Computed values

Crystal  Symmetry  Method  Result
tetragonal intermetallic Ti3Ga  I4/mmm  r²SCAN  shortest Ti–Ga distance 2.76 angstrom; Ti–Ti nearest-neighbor distance 2.76 angstrom
cubic intermetallic La12Ir6In  Im-3  r²SCAN  Ir–Ir nearest-neighbor distance 2.74 angstrom; shortest La–Ir distance 2.74 angstrom; shortest La–In distance 3.80 angstrom
rhombohedral intermetallic LaIrZnAl  R3m  r²SCAN  shortest Ir–Al distance 2.52 angstrom; shortest Zn–Al distance 2.67 angstrom; shortest La–Ir distance 2.99 angstrom
monoclinic strontium europium uranium oxide SrEu2UO6  P2_1/c  r²SCAN  shortest U–O distance 2.11 angstrom; shortest Eu–O distance 2.37 angstrom; shortest Sr–O distance 2.42 angstrom
monoclinic lithium protactinium telluride Li2PaTe3  C2/m  r2SCAN+rVV10  shortest Li–Te distance 2.99 angstrom; shortest Pa–Te distance 3.08 angstrom
orthorhombic intermetallic SrIrPdAl5  Imm2  r²SCAN  shortest Ir–Al distance 2.37 angstrom; shortest Pd–Al distance 2.37 angstrom; shortest Sr–Pd distance 3.34 angstrom
rhombohedral Ba4N2HCl  R-3m  r2SCAN+rVV10  shortest Ba–N distance 2.76 angstrom; shortest Ba–H distance 3.01 angstrom; shortest Ba–Cl distance 3.30 angstrom
orthorhombic Cl3F  Cmc2_1  r2SCAN+rVV10  shortest Cl–F distance 1.72 angstrom; Cl–Cl nearest-neighbor distance 2.02 angstrom